amorphous In-Zn oxide (In:Zn = 5:1), O atom (bonded to 3 In; 2.79 Å from the defect) at an O vacancy holding two H (charge +2; as one H on metal and a hydroxyl; the missing O was bonded to 3 In; nearest metals In at 2.1 Å, In at 2.1 Å, In at 2.3 Å, In at 3.4 Å and In at 3.6 Å) by r2SCAN meta-GGA (remark: not checked against measurements; a learned potential made the glass; includes a lasting rearrangement of the glass; without the cell's charged background, about 0.2 eV higher per unit of positive charge; with the core hole its sign may differ) -> O 1s binding energy shift in the initial-state approximation, relative to the O mean in the pristine film 0.07 eV, initial-state contribution to the O 1s binding energy shift, referenced to the same atom with no defect present 0.13 eV
amorphous SiO2 with 4.1 OH per nm², acetylacetone (enol) adsorbed, 1.45 nm² cell by r2SCAN+rVV10 (remark: one patch of a glass that a learned potential made; the slab has a lower form) -> closest approach of the molecule's O to any surface H atom 1.67 Å, Bader charge of the adsorbate 0.05 e
amorphous In-Ga-Zn-O (In:Ga:Zn = 2:1:3), O atom (bonded to 4 In; 2.73 Å from the defect) at an O vacancy holding two H (charge +2; as one H on metal and a hydroxyl; the missing O was bonded to 1 In and 2 Zn; nearest metals Zn at 1.9 Å, In at 2.2 Å, Zn at 2.4 Å, In at 3.1 Å and Zn at 3.6 Å) by LAK on r2SCAN geometries (remark: such values missed their lab check; a learned potential made the glass) -> C_Q (e²qQ/h) of ¹⁷O -2.54 MHz
wurtzite ZnO (P63mc), Au on the Zn site, charge +1, atom: Au with 5 O at 2.05 to 2.51 Å, part of the defect by r2SCAN meta-GGA -> ground-state Bader charge of Au 1.05 e
amorphous InGaZnO4 cooled from the melt at 3 K/ps, O atom (neighbours Zn at 1.91 Å (which has 4 O), Zn at 1.97 Å (4 O), In at 2.08 Å (5 O), In at 2.56 Å (6 O)), defect-free, quenched sample 2, 1 eV broadening, energy scale calibrated to ZnO's measured peak by r2SCAN with a full core hole (remark: such values missed their lab check; a learned potential made the glass) -> onset energy of the oxygen K-edge NEXAFS spectrum at the 0.25 Mb level 531.36 eV, spectral centroid E_c of the oxygen K-edge absorption in the range 528 to 548 eV 538.69 eV, position of the 1st of 3 absorption peaks at the O K edge 533.2 eV, hν at the 2nd of 3 O K-edge absorption maxima 538.4 eV, oxygen K-edge NEXAFS peak position (3rd peak out of 3) 541.6 eV
homogeneous gas reaction WF6 + CH3 → WF5 + CH3F (abstraction route) by r2SCAN-D4//ωB97X-D3(BJ) (remark: the same calculation in ωB97M-V missed its lab check on activation energies; the saddle lies below the separated products; strong spin-orbit coupling is left out) -> Δ‡H at 298 K (doublet PES, referenced to separated reactants) 48.7 kJ/mol
w-Ga0.75Sc0.25N:Y with Y at 8.33% of cation sites, stress-free, one quasi-random Ga32Sc12Y4N48 cell by DFT (PBEsol) (remark: not checked against measurements) -> square of the thickness-mode electromechanical coupling factor k_t 12.1 %
the gas-phase reaction YCl2(OtBu) → YCl2 + OtBu by ωB97M-V//PBE0-D3(BJ) (remark: not checked against measurements) -> bond dissociation energy at 298 K (as an enthalpy) 501.9 kJ/mol, ΔG_r at 298 K and 1 bar 455 kJ/mol, ΔG_r at 500 K and 1 bar 419 kJ/mol, ΔG_r at 700 K and 1 bar 384 kJ/mol
gaseous SiHF2Cl, name: chlorodifluorosilane by ωB97X-D3(BJ) -> Si partial atomic charge (Hirshfeld) 0.51 e, H partial atomic charge (Hirshfeld) -0.05 e, q_Hirshfeld per F atom -0.19 e, Cl partial atomic charge (Hirshfeld) -0.09 e
substitutional Mg at a site 3.0 Å below the Mo(100) surface by r2SCAN+rVV10 on rescaled rev-vdW-DF2 geometries (remark: the same calculation in rev-vdW-DF2 missed its lab check on pure metals; reference state: run without spin, though it may be magnetic) -> seg. energy (ref. like site at depth 4.6 Å, negative favors this site) -0.58 eV
SiH3* → SiH2* + H* on the Si-terminated TaSi2(10-12) surface by r2SCAN+rVV10//rev-vdW-DF2 (remark: the same calculation in rev-vdW-DF2 missed its lab check) -> intrinsic activation energy of the surface step, from the adsorbed reactant 0.19 eV
TiSi2(111) surface reaction SiH3Cl* → SiH2Cl* + H* (C54 structure, Si-terminated slab, 10.3 at./nm² of preadsorbed Cl), 1.36 nm² cell by harmonic transition-state theory on rev-vdW-DF2 (remark: this method missed its lab check on clean surfaces' barriers; the surface itself rearranges; the layer rearranges into a lower form than its reference; an adsorbed state may be short-lived; the layer has a lower arrangement that the search missed; counts from the reactant's rearranged layer; the top may be too high, as its layer is in a higher form than the reactant's; may include a further rebuilding of the surface) -> log10 of the backward rate constant in site⁻¹ s⁻¹ at 300 °C and unit coverages -0.5